DFT results

According to DFT-r2SCAN, BeCoF₆ in R3̄ has a calculated density of 4.06 g/cc and an atomization energy per atom of 4.07 eV per atom. According to r2SCAN+rVV10, Au₃InSb₂ in Cmcm has a calculated density of 11.46 g/cc, an energy relative to competing phases of 36 meV/atom, an atomization energy per atom of 3.36 eV per atom and a N(EF) of 0.33 per eV per atom. At the r2SCAN+rVV10 level, ordered CuTe₀.₂₅S₀.₇₅ in R3̄m shows a calculated density of 5.31 g/cc, an energy relative to competing phases of 43 meV/atom, an atomization energy per atom of 3.73 eV per atom and a N(EF) of 0.41 per eV per atom. According to DFT-r2SCAN, marcasite FeS2 in Pnnm has a calculated density of 4.93 g/cc, an energy relative to competing phases of -94 meV/atom and an atomization energy per atom of 4.04 eV per atom. When it is measured, the density is 4.9 g/cm³ (marcasite, mineral specific gravity) and the cohesive energy is 3.92 eV per atom (marcasite).